Computed values

DFT-PBE predicts that NiPdSb (P4/nmm) has a calculated VBM–CBM gap of 0.00 eV.
r²SCAN+rVV10 predicts that Ge₄Te₃I₂ (#8) has an enthalpy of formation of -0.12 eV per atom.